Computed values

Compound & System & Method & Remark & Desorption energy of the gaseous product [eV] \\
\hline
α-cristobalite SiO$_2$(101) slab terminated by 4.9 single Si–OH groups per nm² of surface & etch step (*O)3SiCl + HCl(g) + H2O(g) → (*O)2SiCl2 + *OH + H2O(g) (HCl breaking the Si-O back bond, with H2O as the proton's relay), 1.63 nm² surface cell & r2SCAN+rVV10 & not checked against measurements; a better way to the gas may need less & 0.44 \\